{"formula": "C dangling bond back-bonded to three Si atoms near the SiO2/4H-SiC(1-100) interface", "case": "d = 0.4 Å into 4H-SiC from interface 1", "xc": "HSE06", "remark": "one site in one model; this method failed its lab check", "E(0/-1) − EV in terms of the 4H-SiC valence band edge [eV]": 1.78, "thermodynamic charge-transition level ε(0/-1) below the conduction-band minimum of 4H-SiC [eV]": 1.35, "(0/-1) charge transition level above the VBM of amorphous SiO2 [eV]": 3.93, "(0/-1) charge transition level below the CBM of amorphous SiO2 [eV]": 3.54}
{"formula": "Mo", "sg": "#229", "case": "free-standing (100) nanofilm (thickness 0.16 nm), thickness of 1 atomic plane", "xc": "r2SCAN", "remark": "the relaxation wasn't fully converged; magnetic here, unlike the bulk, perhaps spuriously", "largest local magnetic moment on any atom [μ_B]": 3.61, "sum of local magnetic moments per 1-atom cell [μ_B]": 3.61}
{"formula": "amorphous Al3O3N with one added Al atom", "case": "charge state +1, ground-state site in each structural model, averaged over models", "xc": "r2SCAN", "remark": "a learned potential made the glass", "electrons lost by Al according to Bader charge analysis [e]": 2.07, "N↑ − N↓ [μ_B]": 0}
{"formula": "one Ne atom on free-standing graphene with a 21.8° tilt boundary of pentagons and heptagons", "xc": "transition-state theory on RPBE-D3(0) on r2SCAN+rVV10 geometries", "remark": "not checked against measurements; rough, by a factor of ten or more; no tunnelling", "log10(rate/s⁻¹) for single-pore barrier crossing from the gas (p = 1 bar, T = 25 °C)": -215.8, "log10(rate/s⁻¹) for single-pore barrier crossing from the gas (p = 1 bar, T = 400 °C)": -92.5}
{"formula": "a-Ta2O5 (4.7 OH/nm²)", "case": "reaction OH* + BuPO3H2 → O2P(OH)Bu* + H2O (BuPO3H2 = butylphosphonic acid), 1.27 nm² slab cell, gas phase at 10 Pa", "xc": "transition-state theory on r2SCAN+rVV10", "remark": "this method missed its lab check on sticking probabilities; a higher saddle may lie on the way; a lower path may exist; one patch of a glass that a learned potential made; the slab has a lower form; with estimated vibrations", "log₁₀ of the net reaction rate per surface site (s⁻¹) at 150 °C, side reactions ignored": 1.1, "log₁₀ of the net reaction rate per surface site (s⁻¹) at 250 °C, side reactions ignored": 3.9, "log₁₀ of the net reaction rate per surface site (s⁻¹) at 350 °C, side reactions ignored": 4.2, "log₁₀ of the net reaction rate per surface site (s⁻¹) at 450 °C, side reactions ignored": 4.2}
{"formula": "bare Co(0001) surface", "case": "ordered monolayer of the amine C6H7N (R-NH2 → RNH2*, R = phenyl), areal density 3.17 nm⁻², 1-molecule supercell", "xc": "BEEF-vdW on rev-vdW-DF2 geometries", "remark": "this kind of calculation missed its lab check; such changes were mostly too negative", "work function shift relative to the uncoated surface [eV]": -1.84}
{"formula": "monoclinic HfO2", "sg": "P21/c", "case": "interstitial Ti", "xc": "DD-RSH-CAM", "remark": "a lower state may be missing; less sure for a partly filled d or f shell; this method missed its lab check", "ε(−/2−) − Ev [eV]": 6.29, "Ec − ε(−/2−) [eV]": 0.50}
{"formula": "one Pt atom on free-standing pristine monolayer 1H-WSe2", "case": "where it lands, in a periodic sheet of 81 atoms", "xc": "r2SCAN+rVV10", "ε_HOMO relative to E_vac on the atom's side [eV]": -5.25, "absolute LUMO level on the vacuum scale, atom side [eV]": -3.68}
{"formula": "an isolated pair of neutral Ge and Cs atoms", "case": "lowest electronic state found, head-on collision, by centre-of-mass energy", "xc": "scalar-relativistic ωB97M-V", "remark": "not checked against measurements", "distance of closest approach r0 at E = 1000 eV [Å]": 0.667, "distance of closest approach r0 at E = 3000 eV [Å]": 0.4706}
{"formula": "hydroxylated low-quartz SiO2(0001) with 9.7 geminal Si-OH per nm²", "case": "etch step (*O)2Si(OH)2 + HF(g) → (*O)SiF(OH)2 + *OH (HF breaking the Si-O back bond), cell area 1.44 nm²", "xc": "transition-state theory on ωB97M-V//r2SCAN+rVV10 with a CCSD(T) cluster correction", "remark": "r2SCAN+rVV10 missed its lab check on barriers", "log10 of the rate per vacant site in s⁻¹ for barrier crossing from the gas phase, 1 Torr and 25 °C": -18.8, "log10 of the rate per vacant site in s⁻¹ for barrier crossing from the gas phase, 1 Torr and 250 °C": -9.7, "log10 of the rate per vacant site in s⁻¹ for barrier crossing from the gas phase, 1 Torr and 600 °C": -4.8, "log10 of the kinetic constant in s⁻¹ for the adsorbed molecule passing over the barrier at 25 °C": -15.3, "log10 of the kinetic constant in s⁻¹ for the adsorbed molecule passing over the barrier at 250 °C": -3.3, "log10 of the kinetic constant in s⁻¹ for the adsorbed molecule passing over the barrier at 600 °C": 3.1}
{"formula": "(Y + W)-doped rutile TiO2 (8-f.u. cell, Ti sites substituted with 2 Y and 1 W)", "case": "most stable arrangement identified, unstressed, Imm2 (No. 44)", "xc": "r2SCAN+rVV10", "remark": "not checked against measurements", "maximum oxygen offset with respect to its site in the ideal structure [Å]": 0.30}
{"formula": "monoclinic (P21/c) HfO2 with N on 3.12% of the anion sites and F on 3.12% of the anion sites", "case": "stress-free, Hf32O60N2F2 cell", "xc": "LDA", "remark": "not checked against measurements", "mean optical dielectric constant": 5.01}
{"formula": "a-InGaZnO4", "case": "O atom (bonded to 2 Ga and 2 Zn at 1.94 to 2.08 Å), defect-free, melt-quenched sample 6", "xc": "LAK on r2SCAN geometries", "remark": "such values missed their lab check; a learned potential made the glass", "¹⁷O quadrupole coupling C_Q (eQV_zz/h) [MHz]": -1.79}
{"formula": "gaseous GeH3(NiPr2)", "case": "name: (diisopropylamino)germane", "xc": "B2GP-PLYP-D3(BJ)//ωB97X-D3(BJ)", "remark": "not checked against measurements", "vertical ionisation energy (VIE) [eV]": 7.74, "adiabatic ionization energy [eV]": 7.31}
{"formula": "a-In2O3", "case": "O atom (bonded to 4 In; 2.63 Å from the defect) at an O vacancy (charge +2; the missing O was bonded to 4 In; nearest metals In at 2.0 Å, In at 2.4 Å, In at 2.5 Å, In at 2.7 Å and In at 3.2 Å)", "xc": "r2SCAN", "remark": "not checked against measurements; a learned potential made the glass; includes a lasting rearrangement of the glass; without the cell's charged background, about 0.2 eV higher per unit of positive charge; with the core hole its sign may differ", "O 1s binding energy shift in the initial-state approximation, relative to the O mean in the pristine film [eV]": 0.15, "O 1s BE shift (initial state only, same atom, defective minus pristine) [eV]": 0.22}
{"formula": "H-terminated Si0.5Ge0.5(100)-(2×1) surface with one H per dimer atom", "case": "etch step H2O2(g) → H2O (near the surface, with no covalent bond to it) + O (on the site's own Ge and its neighbour Si), with the surface's Ge-Si (the named bond) parted (the first reaction of H2O2 near the Ge-Si dimer bond of (*Si)2(*SiH)GeH), initial bond lengths at one Si site: Si–H 1.49 Å, Si–Ge 2.38, 2.39, 2.44 Å, cell area 1.22 nm²", "xc": "r2SCAN+rVV10", "remark": "not checked against measurements; one random arrangement of the alloy", "adsorption energy before reaction (negative if bound) [eV]": -0.26, "ΔE from the separated reactants to the product [eV]": -4.75}
{"formula": "otherwise H-covered 4H-SiC(0001) with bilayer steps", "case": "reaction C3H8(g) → CH(CH3)2* + H* (dissociative adsorption; CH(CH3)2 goes to the Si atom and H to the C atom) at an atom of a step's edge and the lower terrace's nearest (bare C and bare Si), 2.62 nm² cell", "xc": "RPBE//r2SCAN+rVV10", "remark": "r2SCAN+rVV10 missed its lab check on barriers", "activation energy from the adsorbed state [eV]": 1.19, "ΔE‡ measured from the infinitely separated reactants [eV]": 1.37, "reverse barrier height Eb,rev [eV]": 2.44, "energetic span δE, max(Ej − Ei) with state j after state i [eV]": 1.37}
{"formula": "Si2N2O (amorphous)", "case": "reaction Si-N + H2O → Si-OH + H-N of one molecule with one Si-N bond, activated complex at one 1.79 Å bond selected for a low-lying TS, attacked Si centre with 4 N ligands, departing N linked to 3 Si at 93° and 156° to that bond", "xc": "r2SCAN+rVV10", "remark": "a learned potential made the glass", "net charge on the attacked Si by Bader partitioning [e]": 3.11, "atoms-in-molecules (AIM) net charge of the leaving nitrogen [e]": -2.20, "QTAIM charge of the molecule's O atom [e]": -1.42, "net Bader charge on the transferring H [e]": 0.62}
{"formula": "interstitial hydrogen in amorphous indium gallium zinc oxide (In:Ga:Zn = 1:1:4)", "case": "defect charge -1, OH group bound through O to two Zn (2.04, 2.31 Å) and one Ga (2.07 Å), next-nearest O at 1.7 Å from H", "xc": "r2SCAN", "remark": "a learned potential made the glass; this method's wavenumbers just missed their lab check", "harmonic wavenumber of the O–H stretching mode [cm-1]": 3224, "d(O–H) [Å]": 0.988, "net charge on H by Bader partitioning [e]": 0.61}
{"formula": "the gas-phase dissociative ionization e⁻ + Fe(CO)4(SMe2) → Fe(CO)3(SMe2) + CO⁺ + 2 e⁻", "xc": "ωB97M-V//ωB97X-D3(BJ)", "remark": "not checked against measurements; the double hybrid and the other functionals disagree; a ground state's spin is unsure", "thermochemical threshold Eth(0 K) [eV]": 15.33}
{"formula": "system of one Cl atom and an unsupported graphene layer with one vacant C site", "case": "saddle-point configuration for penetration", "xc": "HSE06-D3(BJ) on r2SCAN+rVV10 geometries", "total m_spin [μ_B]": 1}
{"formula": "ScBr3 + HCl → ScBr2Cl + HBr (gas-phase protonolysis)", "xc": "collision-limit rate theory on PBE0-D3(BJ)//ωB97X-D3(BJ)", "remark": "the same calculation in ωB97M-V missed its lab check on rates; no saddle was found, and the real rate may be far lower", "log10 rate constant (upper bound, cm3 molecule-1 s-1, 100 °C, high-P limit)": -9.6, "log10 rate constant (upper bound, cm3 molecule-1 s-1, 200 °C, high-P limit)": -9.5, "log10 rate constant (upper bound, cm3 molecule-1 s-1, 300 °C, high-P limit)": -9.5, "log10 rate constant (upper bound, cm3 molecule-1 s-1, 400 °C, high-P limit)": -9.4}
{"formula": "Al/Ir-terminated IrAl(110) with one Al atom 4.4 Å below the surface replaced by Cu", "xc": "r2SCAN+rVV10 on rescaled rev-vdW-DF2 geometries", "remark": "the same calculation in rev-vdW-DF2 missed its lab check on pure metals", "substitution energy of Cu for Al relative to bulk Cu and bulk Al [eV]": 2.18}
{"formula": "CO adsorbed on bare hexagonal La2O3(0001)", "case": "molecular adsorption, coverage 0.83 nm⁻²", "xc": "r2SCAN+rVV10", "total Bader charge summed over the adsorbate atoms, net of nuclear charge [e]": -0.03, "change in vacuum level on adsorption [eV]": -0.03}